{"compound": "4H-silicon carbide", "system": "vacancy–As defect pair (VC–AsSi), 4H polytype, charge +2, spin 1/2, on the hexagonal site of C and the hexagonal site of Si, about C3v symmetry, nucleus: C with 3 Si at 1.89 to 1.90 Å and 1 As at 1.95 Å, 1.95 Å from the atom with the most spin, mean of 3 alike", "method": "DD-PBE0 on HSE06 geometries", "¹³C isotropic hyperfine parameter a_iso [MHz]": 14.1, "dipolar ¹³C hyperfine coupling constant T (A∥ = a_iso + 2T) [MHz]": 5.14, "local spin population from Voronoi analysis [electrons]": 0.048}